{"compound": "bare Ru(0001) surface", "system": "MoCl5 adsorbed on a full inhibitor layer of 3-hexyne (bound by hexyne → C6H9* + ½ H2; 3.2 per nm²), less one molecule per cell,, supercell area of 1.57 nm²", "method": "transition-state theory on rev-vdW-DF2//r2SCAN+rVV10", "remark": "not checked against measurements; its electronic state is in doubt; with estimated vibrations", "molecular desorption activation energy from the local Arrhenius slope at 400 °C [eV]": 2.06, "base-10 logarithm of the rate constant for desorption of the intact molecule in s⁻¹ at 250 °C": -1.3, "base-10 logarithm of the rate constant for desorption of the intact molecule in s⁻¹ at 400 °C": 3.2, "base-10 logarithm of the rate constant for desorption of the intact molecule in s⁻¹ at 550 °C": 6.0}
{"compound": "methylated amorphous SiO2 (a model of SiOCH), with 2.8 Si-CH3 and 1.4 OH per nm²", "system": "bis(cyclopentadienyl)dimethylhafnium adsorbed, 1.45 nm² cell", "method": "transition-state theory on ωB97M-V//r2SCAN+rVV10", "remark": "not checked against measurements; one patch of a glass that a learned potential made; the slab may have a lower form", "molecular desorption activation energy from the local Arrhenius slope at 250 °C [eV]": 0.71, "base-10 logarithm of the rate constant for desorption of the intact molecule in s⁻¹ at 150 °C": 9.5, "base-10 logarithm of the rate constant for desorption of the intact molecule in s⁻¹ at 250 °C": 11.2, "base-10 logarithm of the rate constant for desorption of the intact molecule in s⁻¹ at 350 °C": 12.2, "base-10 logarithm of the rate constant for desorption of the intact molecule in s⁻¹ at 450 °C": 13.0}
{"compound": "amorphous Si3N4 with 4.3 NH2 and 4.3 NH per nm²", "system": "GeH4 adsorbed, 1.16 nm² cell", "method": "transition-state theory on rev-vdW-DF2//r2SCAN+rVV10", "remark": "not checked against measurements; one patch of a glass that a learned potential made; the slab has a lower form", "molecular desorption activation energy from the local Arrhenius slope at 250 °C [eV]": 0.19, "base-10 logarithm of the rate constant for desorption of the intact molecule in s⁻¹ at 150 °C": 12.3, "base-10 logarithm of the rate constant for desorption of the intact molecule in s⁻¹ at 250 °C": 12.7, "base-10 logarithm of the rate constant for desorption of the intact molecule in s⁻¹ at 350 °C": 13.0}
{"compound": "bare W(110) surface", "system": "methoxo(methyl)bis(methylcyclopentadienyl)hafnium adsorbed on a full inhibitor layer of pyridine (bound by pyridine → C5H4N* + ½ H2; 4.7 per nm²), less one molecule per cell,, supercell area of 1.48 nm²", "method": "transition-state theory on r2SCAN+rVV10", "remark": "not checked against measurements; the reference layer relaxed to a lower form; with estimated vibrations", "molecular desorption activation energy from the local Arrhenius slope at 250 °C [eV]": 0.91, "log10 of the pre-exponential factor for molecular desorption in s⁻¹ at 250 °C": 18.8, "base-10 logarithm of the rate constant for desorption of the intact molecule in s⁻¹ at 150 °C": 7.9, "base-10 logarithm of the rate constant for desorption of the intact molecule in s⁻¹ at 250 °C": 10.0, "base-10 logarithm of the rate constant for desorption of the intact molecule in s⁻¹ at 350 °C": 11.4}
{"compound": "bare Cu(111) surface", "system": "bis(ethylcyclopentadienyl)ruthenium adsorbed on a full inhibitor layer of 2,2,6,6-tetramethyl-3,5-heptanedione (enol) (bound by Hthd → C11H19O2* + ½ H2; 1.3 per nm²), supercell area of 1.48 nm²", "method": "transition-state theory on rev-vdW-DF2//r2SCAN+rVV10", "remark": "not checked against measurements; the inhibitors move aside, over an unknown barrier; with estimated vibrations", "molecular desorption activation energy from the local Arrhenius slope at 250 °C [eV]": 0.54, "base-10 logarithm of the rate constant for desorption of the intact molecule in s⁻¹ at 150 °C": 11.7, "base-10 logarithm of the rate constant for desorption of the intact molecule in s⁻¹ at 250 °C": 13.0}
{"compound": "pristine amorphous HfO2", "system": "MoCl5 adsorbed on a full inhibitor layer of (dimethylamino)trimethylsilane (bound by SiMe3(NMe2) → SiC3H9* + C2H6N*; 0.8 per nm²), supercell area of 1.19 nm²", "method": "transition-state theory on r2SCAN+rVV10", "remark": "not checked against measurements; one patch of a glass that a learned potential made; with estimated vibrations", "molecular desorption activation energy from the local Arrhenius slope at 400 °C [eV]": 2.97, "log10 of the pre-exponential factor for molecular desorption in s⁻¹ at 400 °C": 16.8, "base-10 logarithm of the rate constant for desorption of the intact molecule in s⁻¹ at 250 °C": -11.9, "base-10 logarithm of the rate constant for desorption of the intact molecule in s⁻¹ at 400 °C": -5.4, "base-10 logarithm of the rate constant for desorption of the intact molecule in s⁻¹ at 550 °C": -1.4}
{"compound": "pristine C54-TiSi2(001)", "system": "MoCl5 adsorbed on a full inhibitor layer of aniline (bound by aniline → C6H6N* + H*; 4.5 per nm²), less one molecule per cell,, supercell area of 1.57 nm²", "method": "transition-state theory on rev-vdW-DF2//r2SCAN+rVV10", "remark": "not checked against measurements; the slab has a lower form; with estimated vibrations", "molecular desorption activation energy from the local Arrhenius slope at 400 °C [eV]": 1.80, "base-10 logarithm of the rate constant for desorption of the intact molecule in s⁻¹ at 250 °C": 2.0, "base-10 logarithm of the rate constant for desorption of the intact molecule in s⁻¹ at 400 °C": 5.9, "base-10 logarithm of the rate constant for desorption of the intact molecule in s⁻¹ at 550 °C": 8.3}
{"compound": "bare Mo(110) surface", "system": "MoCl5 adsorbed on a full inhibitor layer of (dimethylamino)trimethylsilane (bound by SiMe3(NMe2) → SiC5H14N* + ½ H2; 2.0 per nm²), supercell area of 1.54 nm²", "method": "transition-state theory on optB88-vdW//r2SCAN+rVV10", "remark": "not checked against measurements; the inhibitors move aside, over an unknown barrier; with estimated vibrations", "molecular desorption activation energy from the local Arrhenius slope at 400 °C [eV]": 3.00, "base-10 logarithm of the rate constant for desorption of the intact molecule in s⁻¹ at 250 °C": -10.9, "base-10 logarithm of the rate constant for desorption of the intact molecule in s⁻¹ at 400 °C": -4.4, "base-10 logarithm of the rate constant for desorption of the intact molecule in s⁻¹ at 550 °C": -0.4}
{"compound": "Cu2O(100) with 5.6 bridging OH per nm² (a model of copper's native oxide)", "system": "tetrakis(dimethylamido)hafnium adsorbed on a full inhibitor layer of bis(dimethylamino)dimethylsilane (bound by SiMe2(NMe2)2 + H* → SiC4H12N* + C2H7N; 1.4 per nm²), less one molecule per cell,, 1.43 nm² cell", "method": "transition-state theory on HSE06-D3(BJ)//r2SCAN+rVV10", "remark": "not checked against measurements; with estimated vibrations", "molecular desorption activation energy from the local Arrhenius slope at 250 °C [eV]": 1.53, "base-10 logarithm of the rate constant for desorption of the intact molecule in s⁻¹ at 150 °C": 4.1, "base-10 logarithm of the rate constant for desorption of the intact molecule in s⁻¹ at 250 °C": 7.6, "base-10 logarithm of the rate constant for desorption of the intact molecule in s⁻¹ at 350 °C": 9.9}
{"compound": "amorphous TiO2 surface with an OH density of 4.1 nm⁻²", "system": "tetrakis(dimethylamido)titanium adsorbed on a full inhibitor layer of butanethiol (bound by BuSH + OH* → C4H9S* + H2O; 2.7 per nm²), less one molecule per cell,, supercell area of 1.46 nm²", "method": "transition-state theory on optB88-vdW//r2SCAN+rVV10", "remark": "not checked against measurements; one patch of a glass that a learned potential made; with estimated vibrations", "molecular desorption activation energy from the local Arrhenius slope at 250 °C [eV]": 1.65, "base-10 logarithm of the rate constant for desorption of the intact molecule in s⁻¹ at 150 °C": 1.0, "base-10 logarithm of the rate constant for desorption of the intact molecule in s⁻¹ at 250 °C": 4.7, "base-10 logarithm of the rate constant for desorption of the intact molecule in s⁻¹ at 350 °C": 7.3}
{"compound": "hydroxylated m-ZrO2(-111) surface (4.5 bridging OH/nm²)", "system": "MoCl5 adsorbed on a full inhibitor layer of acetic acid (bound by AcOH + OH* → C2H3O2* + H2O; 4.5 per nm²), supercell area of 1.33 nm²", "method": "transition-state theory on optB88-vdW//r2SCAN+rVV10", "remark": "not checked against measurements; with estimated vibrations", "molecular desorption activation energy from the local Arrhenius slope at 400 °C [eV]": 0.72, "base-10 logarithm of the rate constant for desorption of the intact molecule in s⁻¹ at 250 °C": 9.6, "base-10 logarithm of the rate constant for desorption of the intact molecule in s⁻¹ at 400 °C": 11.2, "base-10 logarithm of the rate constant for desorption of the intact molecule in s⁻¹ at 550 °C": 12.1}
{"compound": "clean TiN (100) facet", "system": "bis(ethylcyclopentadienyl)ruthenium adsorbed on a full inhibitor layer of methanethiol (bound by MeSH → CH3S* + ½ H2; 6.2 per nm²), less one molecule per cell,, supercell area of 1.78 nm²", "method": "transition-state theory on optB88-vdW//r2SCAN+rVV10", "remark": "not checked against measurements; with estimated vibrations", "molecular desorption activation energy from the local Arrhenius slope at 250 °C [eV]": 0.73, "base-10 logarithm of the rate constant for desorption of the intact molecule in s⁻¹ at 150 °C": 9.6, "base-10 logarithm of the rate constant for desorption of the intact molecule in s⁻¹ at 250 °C": 11.2, "base-10 logarithm of the rate constant for desorption of the intact molecule in s⁻¹ at 350 °C": 12.4}
{"compound": "amorphous WO3 with 4.1 OH per nm² (a model of tungsten's native oxide)", "system": "butanal adsorbed, 1.46 nm² cell", "method": "transition-state theory on HSE06-D3(BJ)//r2SCAN+rVV10", "remark": "not checked against measurements; one patch of a glass that a learned potential made", "molecular desorption activation energy from the local Arrhenius slope at 250 °C [eV]": 0.87, "base-10 logarithm of the rate constant for desorption of the intact molecule in s⁻¹ at 150 °C": 6.9, "base-10 logarithm of the rate constant for desorption of the intact molecule in s⁻¹ at 250 °C": 8.9, "base-10 logarithm of the rate constant for desorption of the intact molecule in s⁻¹ at 350 °C": 10.3, "base-10 logarithm of the rate constant for desorption of the intact molecule in s⁻¹ at 450 °C": 11.2}